First-principles data

Compound	System	Method	Remark	Result
SiH$_2$I$_2$ adsorbed on Si-terminated MnP-type RhSi(011) (axes b < a < c) precovered with 15.2 F per nm²	1.58 nm² of surface per periodic cell	rev-vdW-DF2	the surface itself rearranges; the layer rearranges into a lower form than its reference; an adsorbed state may be short-lived; the layer has a lower arrangement that the search missed; may include a further rebuilding of the surface; the layer is metastable	total net Bader charge summed over the adsorbate atoms 0.16 e; Δφ on adsorption -0.32 eV; largest harmonic frequency of the adsorbed species 2203 cm-1
Cl(ads) on NiSi(111) with Ni/Si termination and 2.6 H(ads) per nm² already present	1.16 nm² of surface per periodic cell	rev-vdW-DF2	the layer rearranges into a higher form than its reference, and a lower one may exist	total net Bader charge summed over the adsorbate atoms -0.73 e; Δφ on adsorption 0.16 eV; largest harmonic frequency of the adsorbed species 320 cm-1
atomic F adsorbed on Ru/Si-terminated CsCl-type RuSi(110) precovered with 12.3 F per nm²	0.97 nm² of surface per periodic cell	rev-vdW-DF2	the surface itself rearranges; the layer rearranges into a lower form than its reference; the layer has a lower arrangement that the search missed; may include a further rebuilding of the surface	total net Bader charge summed over the adsorbate atoms -0.82 e; Δφ on adsorption 0.15 eV; largest harmonic frequency of the adsorbed species 545 cm-1
InMe3 adsorbed on bare zinc-blende ZnS(110)	coverage 0.82 × 10¹⁴ cm⁻², molecular state	r2SCAN+rVV10	-	q$_{ads}$ (Bader, net) 0.01 e; adsorption-induced vacuum level shift -0.29 eV
SiH$_2$Cl$_2$ on Si-terminated TaSi$_2$(10$\bar{1}$2) with 7.9 Br atoms per nm² preadsorbed	1.53 nm² of surface per periodic cell	rev-vdW-DF2	the surface itself rearranges; an adsorbed state may be short-lived; it may split as it lands; the layer has a lower arrangement that the search missed; may include a further rebuilding of the surface	total net Bader charge summed over the adsorbate atoms 0.00 e; Δφ on adsorption -0.12 eV; largest harmonic frequency of the adsorbed species 2218 cm-1
C$_2$H$_5$* on Si-terminated HfSi(210) (cell axes b < c < a)	-	rev-vdW-DF2	-	total net Bader charge summed over the adsorbate atoms -0.64 e; adsorbate-induced work function change, one adsorbate per 1.07 nm² -0.39 eV; largest harmonic frequency of the adsorbed species 3002 cm-1
CoCp(CO)2 adsorbed on amorphous HfO2 with 6.7 F per nm²	coverage 0.84 × 10¹⁴ cm⁻², molecular state	r2SCAN+rVV10	one small patch, and a learned potential made the glass; the surface is metastable, as it has a lower form	q$_{ads}$ (Bader, net) 0.07 e; adsorption-induced vacuum level shift -0.89 eV
SiH3 adsorbed on Ir(211) precovered with 1.6 acac per nm²	1.82 nm² cell, acac: acetylacetonate	rev-vdW-DF2	a bond is so stretched that an adsorbate may be little more than its pieces; the layer rearranges into a higher form than its reference, and a lower one may exist; an adsorbed state may be short-lived; the layer has a lower arrangement that the search missed; the search may have missed a lower arrangement of the layer	total net Bader charge summed over the adsorbate atoms 0.55 e; Δφ on adsorption -0.16 eV; largest harmonic frequency of the adsorbed species 2120 cm-1
atomic H adsorbed on Al-terminated RuAl(100) precovered with 3.1 (Cp) per nm²	1.61 nm² cell	rev-vdW-DF2	-	total net Bader charge summed over the adsorbate atoms -0.73 e; Δφ on adsorption 0.11 eV; largest harmonic frequency of the adsorbed species 1618 cm-1
Ti(NMe2)4 adsorbed on clean Pd(111)	coverage 0.95 × 10¹⁴ cm⁻², molecular state	r2SCAN+rVV10	-	q$_{ads}$ (Bader, net) 0.33 e; ΔΦ -1.97 eV
CH$_2$NHC adsorbed on the Co/Si-terminated CoSi$_2$(110) surface	-	rev-vdW-DF2	-	total net Bader charge summed over the adsorbate atoms -1.24 e; adsorbate-induced work function change, one adsorbate per 1.21 nm² -0.49 eV; largest harmonic frequency of the adsorbed species 3336 cm-1
NiCp adsorbed on Al-terminated NiAl(100)	-	rev-vdW-DF2	-	total net Bader charge summed over the adsorbate atoms -1.40 e; adsorbate-induced work function change, one adsorbate per 1.0 nm² -0.52 eV; largest harmonic frequency of the adsorbed species 3145 cm-1
BCl$_3$ adsorbed on monolayer MoSe$_2$ (freestanding)	coverage 0.66 × 10¹⁴ cm⁻², molecular state	r2SCAN+rVV10	-	q$_{ads}$ (Bader, net) -0.02 e; adsorption-induced vacuum level shift -0.01 eV
SiH$_2$CH$_3$* on Co–Si-terminated CoSi(100) with 1.9 preadsorbed Cp groups per nm²	1.56 nm² of surface per periodic cell	rev-vdW-DF2	-	total net Bader charge summed over the adsorbate atoms 0.07 e; Δφ on adsorption -0.07 eV; largest harmonic frequency of the adsorbed species 3009 cm-1
chd adsorbed on Mo(110) precovered with 10.7 F per nm²	1.12 nm² cell, chd: 1,3-cyclohexadiene	rev-vdW-DF2	the layer rearranges into a higher form than its reference, and a lower one may exist; the layer has a lower arrangement that the search missed	total net Bader charge summed over the adsorbate atoms -0.64 e; Δφ on adsorption -0.62 eV; largest harmonic frequency of the adsorbed species 3069 cm-1
CH2 adsorbed on Ru(0001) precovered with 3.1 Me-amd per nm²	1.59 nm² cell, Me-amd: N,N'-dimethylacetamidinate	rev-vdW-DF2	-	total net Bader charge summed over the adsorbate atoms -0.50 e; Δφ on adsorption -0.01 eV; largest harmonic frequency of the adsorbed species 2911 cm-1
SiH$_3$SiHSiH$_3$ adsorbed on a silicon-terminated C54 TiSi$_2$(111) surface already carrying 4.4 CH$_3$CH(CH$_3$)O per square nanometer	1.36 nm² of surface per periodic cell	rev-vdW-DF2	the surface itself rearranges; an adsorbed state may be short-lived; the layer has a lower arrangement that the search missed; the search may have missed a lower arrangement of the layer	total net Bader charge summed over the adsorbate atoms -0.87 e; Δφ on adsorption 0.12 eV; largest harmonic frequency of the adsorbed species 2167 cm-1
TiBr$_4$/Si(111):H, with each top-layer Si bonded to a single H	coverage 0.87 × 10¹⁴ cm⁻², molecular state	r2SCAN+rVV10	-	q$_{ads}$ (Bader, net) 0.00 e; adsorption-induced vacuum level shift -0.03 eV
CF2 adsorbed on fluorinated α-Al2O3(0001), with 5.1 terminal F and 5.1 bridging F per nm²	coverage 0.73 per nm², intact	r2SCAN+rVV10	-	q$_{ads}$ (Bader, net) 0.00 e; adsorption-induced vacuum level shift -0.74 eV
Pt(CH$_2$CHCH$_2$)$_2$ on PtSi(011) (axes b < a < c), Si termination, precovered with 5.7 Cl per nm²	1.58 nm² of surface per periodic cell	rev-vdW-DF2	-	total net Bader charge summed over the adsorbate atoms -1.21 e; Δφ on adsorption -0.45 eV; largest harmonic frequency of the adsorbed species 3126 cm-1
SiH$_2$CH$_3$ adsorbed on the Cl-precovered (8.0 nm⁻²), Si-terminated (112) surface of tetragonal WSi$_2$	1.24 nm² of surface per periodic cell	rev-vdW-DF2	the surface itself rearranges; the layer rearranges into a higher form than its reference, and a lower one may exist; the layer has a lower arrangement that the search missed; may include a further rebuilding of the surface	total net Bader charge summed over the adsorbate atoms 0.39 e; Δφ on adsorption -0.43 eV; largest harmonic frequency of the adsorbed species 3047 cm-1
GeH$_4$ on clean hexagonal La$_2$O$_3$(0001)	coverage 0.83 × 10¹⁴ cm⁻², molecular state	r2SCAN+rVV10	-	q$_{ads}$ (Bader, net) -0.01 e; adsorption-induced vacuum level shift -0.05 eV
O$_2$ on Pt(111) precovered with 0.25 ML O in fcc sites, (2×2) cell	coverage 0.94 × 10¹⁴ cm⁻², molecular state	r2SCAN+rVV10	-	q$_{ads}$ (Bader, net) -0.22 e; ΔΦ 0.09 eV; size of the Hirshfeld-partitioned spin moment on the adsorbed species 1.36 μB
iPrOH adsorbed on hydroxylated bixbyite In2O3(111), with 3.4 bridging OH per nm²	coverage 0.56 × 10¹⁴ cm⁻², molecular state	r2SCAN+rVV10	-	q$_{ads}$ (Bader, net) 0.00 e; adsorption-induced vacuum level shift -0.20 eV